| formula | space group | method | remark | result |
|---|---|---|---|---|
| Hf$_3$TiIn | Imm2, No. 44 | MACE-MPA-0 (machine-learned potential) | - | shear modulus (Hill average) 39.77 GPa; Young's modulus (Hill average) 105.9 GPa; Poisson's ratio (Hill average) 0.331; longitudinal speed of sound in a polycrystal 3.800 km/s; transverse speed of sound in a polycrystal 1.909 km/s; elastic Debye temperature 230.1 K |
| Sc$_3$BPb | Pm$\bar{3}$m, No. 221 | PBEsol | - | shear modulus (Hill average) 70.43 GPa; Young's modulus (Hill average) 165.5 GPa; elastic constant C11 199.1 GPa; elastic constant C12 27.73 GPa; elastic constant C44 61.76 GPa; Poisson's ratio (Hill average) 0.175 |
| Ba$_3$Sc$_2$ZrSO$_8$ | C2/m, No. 12 | MACE-MPA-0 (machine-learned potential) | - | shear modulus (Hill average) 52.38 GPa; Young's modulus (Hill average) 136.5 GPa; highest zone-centre vibration of the computed cell 685.5 cm⁻¹; Poisson's ratio (Hill average) 0.303; longitudinal speed of sound in a polycrystal 5.969 km/s; transverse speed of sound in a polycrystal 3.174 km/s |
| Sr$_2$AuSb | Amm2, No. 38 | PET-OMat-S (machine-learned potential) | - | shear modulus (Hill average) 17.59 GPa; Young's modulus (Hill average) 45.20 GPa; energy relative to the Fm-3m structure 43.18 meV/atom; Poisson's ratio (Hill average) 0.285; longitudinal speed of sound in a polycrystal 3.052 km/s; transverse speed of sound in a polycrystal 1.673 km/s |
| MoNb$_4$N$_5$ | P$\bar{6}$m2, No. 187 | PET-MAD-S 1.6 (machine-learned potential) | - | shear modulus (Hill average) 175.2 GPa; Young's modulus (Hill average) 427.7 GPa; elastic constant C11 468.1 GPa; elastic constant C12 151.2 GPa; elastic constant C13 112.1 GPa; elastic constant C33 614.7 GPa |
| RaTe$_3$ | P$\bar{4}$2$_1$m, No. 113 | PBEsol | - | shear modulus (Hill average) 20.77 GPa; Young's modulus (Hill average) 51.27 GPa; elastic constant C11 45.78 GPa; elastic constant C12 26.52 GPa; elastic constant C13 22.59 GPa; elastic constant C33 54.82 GPa |
| BaCaW2O8 | I-4 | PET-OMAD-S (machine-learned potential) | - | shear modulus (Hill average) 26.99 GPa; Young's modulus (Hill average) 71.61 GPa; highest zone-centre vibration of the computed cell 911.9 cm⁻¹; energy of mixing from BaWO4 and CaWO4 in the I41/a structure 32.43 meV/atom; Poisson's ratio (Hill average) 0.327; longitudinal speed of sound in a polycrystal 4.067 km/s |
| Sr$_3$MgCo$_2$O$_6$ | C2, No. 5 | MACE-MPA-0 (machine-learned potential) | not the ground state | shear modulus (Hill average) 28.47 GPa; Young's modulus (Hill average) 76.29 GPa; highest zone-centre vibration of the computed cell 571.7 cm⁻¹; energy of mixing from SrMgO2 and SrCoO2 in the P3121 structure 9.704 meV/atom; Poisson's ratio (Hill average) 0.340; longitudinal speed of sound in a polycrystal 5.149 km/s |
| WP (tungsten phosphide) | P$\bar{6}$m2, No. 187 | PET-OMAD-S (machine-learned potential) | - | shear modulus (Hill average) 124.5 GPa; Young's modulus (Hill average) 319.2 GPa; elastic constant C11 331.1 GPa; elastic constant C12 138.6 GPa; elastic constant C13 217.5 GPa; elastic constant C33 481.9 GPa |
| Sc$_2$HfPd | P4/mmm, No. 123 | PET-OMat-S (machine-learned potential) | - | shear modulus (Hill average) 34.45 GPa; Young's modulus (Hill average) 90.67 GPa; elastic constant C11 128.8 GPa; elastic constant C12 63.68 GPa; elastic constant C13 67.02 GPa; elastic constant C33 94.24 GPa |
| trigonal FeBaSeO6 | P312, no. 149 | SevenNet-l3i5 (machine-learned potential) | - | shear modulus (Hill average) 33.41 GPa; Young's modulus (Hill average) 88.62 GPa; elastic constant C11 157.2 GPa; elastic constant C12 81.66 GPa; elastic constant C13 50.87 GPa; elastic constant C33 108.3 GPa |
| Ni2CuAl | P4/mmm | EAM (force field) | doubtful: it relaxed to a cell whose proportions differ from the given one's by over 8% | shear modulus (Hill average) 31.85 GPa; Young's modulus (Hill average) 82.10 GPa; elastic constant C11 88.40 GPa; elastic constant C12 59.85 GPa; elastic constant C13 51.75 GPa; elastic constant C33 81.88 GPa |